Formula & Case & Method & Remark & Result \\
\hline
bare rutile GeO₂(110) & ordered monolayer of C6H6O (R-OH → RO* + H*, R = phenyl, H* on a surface anion), coverage 3.74 molecules nm⁻², 2 per surface cell & r2SCAN+rVV10 on rev-vdW-DF2 geometries & not checked against measurements; sensitive to the slab's thickness & average reaction energy per adsorbate (uncoated surface and gas as reference, negative = favourable) -1.70 eV \\
surface reaction Al(CH₃)₃(ads) + RhCl(PF₃)₂(ads) → Al(CH₃)₃Cl(ads) + Rh(PF₃)₂(ads) on Rh(100) & - & RPBE//rev-vdW-DF2 & this method puts whole depositions too far uphill; a bond is so stretched that an adsorbate may be little more than its pieces; a ligand is bound by another atom than usual & reaction energy for separately adsorbed reactants and products 0.71 eV \\
m-ZrO₂ & Tc on the Zr site, μ_tot(q = 0) = 3 μB, μ_tot(q = -1) = 2 μB & HSE & such energies were too low in their lab check & photon energy of vertical emission on electron capture at charge 0, if radiative 0.57 eV; optical ionization energy (vertical) for electron detrapping from charge -1 2.23 eV \\
amorphous In-Zn-O with In:Zn = 1:2 & O atom (neighbours Zn at 1.95 Å (which has 5 O), Zn at 1.95 Å (4 O), Zn at 2.01 Å (5 O), In at 2.11 Å (5 O); 3.52 Å from the defect) at an O vacancy holding one H (charge +1; as H on metal; the missing O was bonded to 1 In and 3 Zn; nearest metals Zn at 1.7 Å, Zn at 2.0 Å, Zn at 2.3 Å, In at 2.8 Å and In at 3.1 Å) & HSE06 on r2SCAN geometries & such values missed their lab check; a learned potential made the glass; includes a lasting rearrangement of the glass & ¹⁷O NMR quadrupolar coupling parameter C_Q -2.54 MHz; asymmetry parameter η of the electric field gradient tensor 0.81 \\